tetragonal AgAuAl2S4 (space group I-4, no. 82) by PET-MAD-S 1.6 (machine-learned potential) → formation energy from the elements -0.8 eV per atom
rhombohedral Ba2LaRuO6 (space group R-3, no. 148) by rSCAN (remark: not the ground state; doubtful: it includes the strain energy of another functional's geometry) → formation energy from the elements -2.7 eV per atom
Bi2InO4F (space group C2/m) by PBEsol → formation energy from the elements -1.6 eV per atom
tetragonal CsCd2GaSe4 (space group I-42m, no. 121) by HSE06 → formation energy from the elements -0.8 eV per atom
AlB2-type ScB2 (space group P6/mmm) by r²SCAN+D3(BJ)-ATM → formation energy from the elements -0.9 eV per atom [measured: formation enthalpy = -63.3 kcal/mol (298 K)]
KLi2P (space group Pmmn) by r²SCAN → formation energy from the elements -0.7 eV per atom
TaRu2 (space group I4/mmm) by r²SCAN → formation energy from the elements -0.1 eV per atom
tetragonal Ti2N2O (space group I4/mmm, no. 139) by WC → formation energy from the elements -2.2 eV per atom